DFT results

Within r2SCAN+rVV10, osmium oxide tetrafluoride (P2_1/c) is found to have a stiffness coefficient c11 of 28.1 GPa, a stiffness coefficient c12 of 13.1 GPa, a stiffness coefficient c13 of 13.0 GPa, a stiffness coefficient c22 of 37.1 GPa, a stiffness coefficient c23 of 20.4 GPa and a stiffness coefficient c33 of 31.6 GPa. Within r²SCAN, intermetallic PtZn2Al (Pmmn) is found to have an Im ε_inter at ħω = 0.5 eV of 62, an Im ε_inter at ħω = 0.75 eV of 41, an Im ε_inter at ħω = 1 eV of 24, an Im ε_inter at ħω = 1.25 eV of 18, an Im ε_inter at ħω = 1.5 eV of 15 and an Im ε_inter at ħω = 2 eV of 16.